The $\mathrm{V_{Ta}}^{0}$ defect (site 3 of 3) in W$_2$Ta$_3$N$_5$ [Amm2, orthorhombic] (50-atom cell) was studied in optB88-vdW, where its density of states within about 0.4 eV of the Fermi level equals 0.293 states/eV per atom.